First-principles data

Formula, Space group, Case, Functional, Remark, Result
Cu1 Ni1 Ti6, P4/mmm, -, PBEsol, -, V/N 15.0 Å³ per atom
Pt2 S2 Se4 Ta1, Cm, "isolated sheet, 1 ML", HSE06+D3(BJ), doubtful, work function 4.77 eV
Al1 Au1 Br3 Cl1, -, isolated sheet, PBEsol, doubtful, CBM depth below vacuum 3.44 eV
Ag2 Mg3 Rh1, P-3m1, "(10-10) surface, 11.8 Å slab", HISS, doubtful: it includes the strain energy of another functional's geometry, specific surface energy 1.26 J/m²
Ba3 Cr2 Nb1 O9, P-3m1, -, PBEsol, -, D(E) averaged from about 0.4 eV below to about 0.4 eV above EF 0.361 states/eV per atom; largest local magnetic moment (spin contribution) 1.865 Bohr magnetons
S8 Sn1 Ta1 W2, P3m1, "neutral Ta on the W site (Ta_W) (site 2 of 2), simulation box of 36 atoms", optB88-vdW, -, D(E) averaged from about 0.4 eV below to about 0.4 eV above EF 0.299 states/eV per atom
SrS2O6, R3, "sheet, 1 layer", r²SCAN+D3(BJ), -, calculated VBM–CBM gap 6.48 eV
Ba2 F1 N1, R-3m, -, PET-MAD-S 1.6 (machine-learned potential), -, V/N 23.2 Å³ per atom
stannite Cu2ZnSiTe4, I-42m, "C substituting for Si, 1 in 5", r2SCAN, -, ΔE_sub 3.63 eV
B2 Ir2 Sn1, I4/mmm, -, r2SCAN, -, D(E) averaged from about 0.4 eV below to about 0.4 eV above EF 0.308 states/eV per atom
Al2 Ba1 O8 Ti2, P-3, "neutral vacancy on the O sublattice (V_O) (3-fold site), simulation box of 26 atoms", r²SCAN+D3(BJ), -, calculated width of the largest electronic gap close to EF 2.328 eV; calculated E_LUMO − E_HOMO 2.328 eV
Mg2 Y1, I41/amd, "Zr replacing Y (Zr_Y), site fraction 1/8", MACE-MPA-0 (machine-learned potential), -, ΔE_sub 0.46 eV
Pd4 Si2 Sr1, P42/mnm, "(001) surface, 5.6 Å slab", r2SCAN, -, specific surface energy 1.32 J/m²
Li1 Rb1 Te1, P4/nmm, -, PBEsol, doubtful, directional harmonic mean hole mass ⟨1/mh*⟩⁻¹ 0.737 m_0
Ge1 Si2 Sn2, C2/m, "(100) surface, H-terminated 10.4 Å slab", LDA, -, CBM depth below vacuum 3.92 eV
BaBi2O4, R-3m, -, PBEsol, -, electron effective mass m* 2.02 m_0